- trigonal Pt2NbSe3Te3 (#156): r2SCAN+D3(BJ) D(E) averaged from about 0.2 eV below to about 0.2 eV above EF 0.445 states/eV per atom
- monoclinic C5FeO5 (#15), biaxially strained by -1% in the (001) plane: LDA calculated direct gap Eg,dir 3.681 eV
- tetragonal GeCO4 (#82): PBEsol VRH shear modulus G 37.88 GPa, VRH-averaged elastic modulus E 94.28 GPa, single-crystal elastic constant C11 119.4 GPa, single-crystal elastic constant C12 3.62 GPa, single-crystal elastic constant C13 54.05 GPa
- monoclinic SnCuAgTe3 (#11), under uniaxial strain of -0.8% in the [100] direction: SevenNet-l3i5 (machine-learned potential) V/N 27.0 Å³ per atom
- tetragonal GeSiC (#119): HSE06 (remark: doubtful) calculated direct gap Eg,dir 0.523 eV
- tetragonal PdOsSc2 (#123): PET-OMat-S (machine-learned potential) V/N 17.4 Å³ per atom
- L12 Pd3Fe, at a pressure of 5 GPa: HSE06 D(E) averaged from about 0.2 eV below to about 0.2 eV above EF 0.319 states/eV per atom, electron spin polarization in an energy window around EF -51.53 %, maximum site-projected spin moment 3.829 μB; vs expt.: Pd3Fe (ordered, Pm-3m) at ambient pressure: ordered moment 3.1 μB (for Fe)
- trigonal Nb2SrSe6 (#162): M06-SX calculated direct gap Eg,dir 1.569 eV, median photon energy hν for optical transitions 2.968 eV
- CaPtSi3 (Cmmm): TM E_f -0.60 eV atom⁻¹
- triclinic SnTiMg4O8 (#2): MACE-MPA-0 (machine-learned potential) min. optical phonon freq. at Γ (imag. as negative) 73.73 1/cm
- trigonal MoWNbSe6 (#156): r2SCAN+SOC (remark: doubtful: it includes the strain energy of another functional's geometry) E_f -0.76 eV atom⁻¹
- triclinic C5H4N2O3S2 (#2): vdW-DF-cx calculated direct gap Eg,dir 2.449 eV
- tetragonal Zn4Y6CdMg (#123): r2SCAN single-crystal elastic constant C33 74.87 GPa, single-crystal elastic constant C44 49.82 GPa, Hill-averaged Poisson ratio 0.266, speed of sound (longitudinal, polycrystalline) 4.375 km/s, aggregate shear-wave velocity VS 2.472 km/s, Debye temperature from elastic constants 283.6 K
- tetragonal Ni4Pd3Pt (#139), (001) in-plane biaxial strain of +3%, no out-of-plane cell relaxation: PBEsol D(E) averaged from about 0.2 eV below to about 0.2 eV above EF 1.643 states/eV per atom, electron spin polarization in an energy window around EF -72.27 %, maximum site-projected spin moment 0.786 μB, E_strain 30.46 meV atom⁻¹, average in-plane normal stress (+ tensile, − compressive) 11.92 GPa
- C15 Co2Y, (111) in-plane biaxial strain of +1.6%, no out-of-plane cell relaxation: MACE-MPA-0 (machine-learned potential) E_strain 5.890 meV atom⁻¹, average in-plane normal stress (+ tensile, − compressive) 3.715 GPa
- orthorhombic Sn3Cu2Ag2Pd5 (#44): WC calculated band gap 0.00 eV
- In2PSb (P-4m2), at 3 GPa: r2SCAN+SOC calculated band gap 0.00 eV
- rhombohedral ZrNa2SO6 (#148): PBEsol calculated direct gap Eg,dir 2.776 eV
- tetragonal Rh5IrTi2 (#139): LDA (remark: doubtful: it includes the strain energy of another functional's geometry) E_f -0.66 eV atom⁻¹
- β-Zn2V2O7 (C2/m), +5.4% shear strain between [010] and [100]: optB88-vdW (remark: doubtful: the cells may differ in a second way, such as a distortion that only some of them made, so their differences needn't come from the stated change) electron effective mass m* 1.53 m0
- beta-Ga2Se3 (Cc), +2% uniaxial strain along [001]: r2SCAN electron effective mass m* 0.18 m0
- orthorhombic Hg4CdS2Se3 (#44): HSE06 calculated band gap 0.28 eV
- monoclinic InGeS3 (#12), at a pressure of 0.5 GPa: rev-vdW-DF2 V/N 22.5 Å³ per atom
- cubic Ni6BBi2 (#225): vdW-DF3-opt1 D(E) averaged from about 0.2 eV below to about 0.2 eV above EF 0.905 states/eV per atom